Simulation summary

compound	case	functional	remark	electron barrier [eV]	hole barrier [eV]
Tm/β-Ga$_{2}$O$_{3}$(001) Schottky contact	-	r2SCAN with HSE06 band edges	this method failed its lab check; 4f levels left out	-0.16	4.35
H in an interstitial site at the interface between NiSi(010) and the Si(001) substrate	1.69×10¹⁴ per cm²	r2SCAN	another sort of site lies lower; an idealized interface; this method failed its lab check	0.39	0.39
Fm-3m Co2FeAl(100) on F-43m ZnTe(100)	-	r2SCAN+rVV10 with HSE06 band edges	this method failed a lab check: a barrier's change between two metals on one substrate	1.52	0.51
NbCrN/c-BN(110) Schottky contact	-	r2SCAN with HSE06 band edges	this method failed its lab check	3.13	2.66
Pm-3m SmRh(111) on P63/mmc WS2(0001)	-	r2SCAN+rVV10 with HSE06 band edges	this method failed a lab check: a barrier's change between two metals on one substrate; 4f levels left out	0.49	1.01
Pd$_{3}$Sn/Si(111) Schottky contact	-	r2SCAN with HSE06 band edges	this method failed its lab check	0.66	0.46
SrPd$_{2}$(110)/CeO$_{2}$(110) contact	-	r2SCAN+rVV10 with HSE06 band edges	this method failed a lab check: a barrier's change between two metals on one substrate	0.74	2.74
HfRu(100)/WO$_{3}$(001) contact	-	r2SCAN+rVV10 with HSE06 band edges	this method failed a lab check: a barrier's change between two metals on one substrate	-0.84	2.50
ZrNi/SiGe(100) Schottky contact	-	r2SCAN with HSE06 band edges	this method failed its lab check	0.47	0.56
Sc$_{3}$FeC$_{4}$/Si(100) Schottky contact	-	r2SCAN with HSE06 band edges	this method failed its lab check	0.19	0.93
C2/m TaAs2(100) on R-3m SrUO4(01-12)	-	r2SCAN+rVV10 with HSE06 band edges	this method failed a lab check: a barrier's change between two metals on one substrate	0.53	2.83
Au3Cu on AlGaAs2(001)	-	r2SCAN with HSE06 band edges	this method failed its lab check	1.08	0.65